DFT results

compound, symmetry, method, remark, calculated E_gap [eV]
Y3Ag3HfTe8, R-3m, DFT-HSE06, -, 1.12
BaBi2Ta2O9, I4/mmm, GW (G0W0 from r2SCAN), -, 3.61
C28H46Ni, P-1, r2SCAN+rVV10, -, 1.56
Rb4Fe3F12, C2/m, DFT-HSE06, -, 2.35
Ca4LaAg5, P4/mmm, DFT-r2SCAN, -, 0.00
Ba3U2NpO9, C2/m, DFT-HSE06, -, 2.16
AuSbSe, Pmn2_1, DFT-HSE06, -, 0.00
K2NaFeO3, Cmme, DFT-HSE06, -, 3.98
BaAgTeBr, P4/nmm, DFT-HSE06, -, 1.60
Sr3Ga2ZrO8, P-3m1, DFT-HSE06, -, 5.12
SmZn2, Imma, DFT-r2SCAN, 4f levels left out, 0.00
CsAuTe, Pmma, DFT-HSE06, -, 1.78
Ba6N3HBr2, P-3m1, DFT-HSE06, -, 1.94
CuAmOS, P4/nmm, DFT-HSE06, -, 1.30
C20H18N2O8, P-1, DFT-HSE06, -, 3.35
K3NaPu2O6, C2/c, DFT-HSE06, -, 2.76